Calculated properties

Li2ZnGe (P63/mmc); r2SCAN (remark: metallic, and in good metals electrons carry most of the heat); bulk over shear modulus: 1.12; longitudinal sound speed: 5.14 km/s; transverse sound speed: 3.28 km/s; mean sound speed: 3.61 km/s; Debye temperature: 425 K; minimum lattice thermal conductivity: 1.0 W/(m K)
orthorhombic CsPbCl3 (Pnma); r²SCAN+rVV10; bulk over shear modulus: 3.10; longitudinal sound speed: 2.81 km/s; transverse sound speed: 1.33 km/s; mean sound speed: 1.50 km/s; Debye temperature: 137 K; minimum lattice thermal conductivity: 0.29 W/(m K); vs lab value: CsPbCl3 (cubic perovskite, Pm-3m): longitudinal speed of sound = 2.594 km/s (323 K, isotropic Hill average from single-crystal constants, pulse ultrasonic elastic constants), transverse speed of sound = 1.166 km/s (single crystal, 323 K, isotropic Hill average from single-crystal elastic constants, ultrasonic pulse), Debye temperature = 119 K (single crystal, 323 K, from elastic constants, isotropic Hill average from single-crystal elastic constants, ultrasonic pulse)
CaRhN (P4/mmm); r2SCAN (remark: metallic, and in good metals electrons carry most of the heat); bulk over shear modulus: 2.11; longitudinal sound speed: 5.85 km/s; transverse sound speed: 3.15 km/s; mean sound speed: 3.52 km/s; Debye temperature: 415 K; minimum lattice thermal conductivity: 1.1 W/(m K)
Cu2ZrTe3 (C2/m); r²SCAN+rVV10; bulk over shear modulus: 1.89; longitudinal sound speed: 3.52 km/s; transverse sound speed: 1.96 km/s; mean sound speed: 2.18 km/s; Debye temperature: 222 K; minimum lattice thermal conductivity: 0.49 W/(m K)
Pd5GeSb (P4/mmm); r2SCAN (remark: metallic, and in good metals electrons carry most of the heat); bulk over shear modulus: 3.28; longitudinal sound speed: 4.61 km/s; transverse sound speed: 2.15 km/s; mean sound speed: 2.42 km/s; Debye temperature: 284 K; minimum lattice thermal conductivity: 0.77 W/(m K)
C7H4AgBrO3 (P21/c); r²SCAN+rVV10; bulk over shear modulus: 2.14; longitudinal sound speed: 3.29 km/s; transverse sound speed: 1.76 km/s; mean sound speed: 1.97 km/s; Debye temperature: 261 K; minimum lattice thermal conductivity: 0.75 W/(m K)
In2IrO6 (P42/mnm); r2SCAN; bulk over shear modulus: 3.00; longitudinal sound speed: 5.90 km/s; transverse sound speed: 2.83 km/s; mean sound speed: 3.19 km/s; Debye temperature: 411 K; minimum lattice thermal conductivity: 1.2 W/(m K)
Sc2Ni3Pt3 (Pmmm); r2SCAN (remark: metallic, and in good metals electrons carry most of the heat); bulk over shear modulus: 1.99; longitudinal sound speed: 5.02 km/s; transverse sound speed: 2.75 km/s; mean sound speed: 3.07 km/s; Debye temperature: 377 K; minimum lattice thermal conductivity: 1.0 W/(m K)